First-principles data

Pca2_1 Hf0.5Zr0.5O2(111) ferroelectric capacitor with Ir(111) electrodes under short-circuit boundary conditions, 8 cation layers thick, ordered alloy, fcc Ir strained to match the film, abrupt interfaces, single domain, polarization relative to cubic fluorite / TASK on r²SCAN+rVV10 geometries (remark: the same calculation in r2SCAN+rVV10 missed its lab check; includes any change in the interface's bonding) / change in the electron barrier on polarization switching (pointing away from the electrode minus toward it) -0.14 eV
a shorted capacitor of tetragonal (P4mm) BaTiO3 (001) between VN(001) electrodes, 17 cation planes thick, ending in BaO, rock-salt VN strained to fit the film, abrupt single-domain model / PBEsol on r²SCAN+rVV10 geometries (remark: the same calculation in r2SCAN+rVV10 missed its lab check; carriers spilled into the film in r2SCAN+rVV10, so barriers and fields reflect a pinned band edge, not the interface; includes any change in the interface's bonding) / change in the electron barrier on polarization switching (pointing away from the electrode minus toward it) -0.48 eV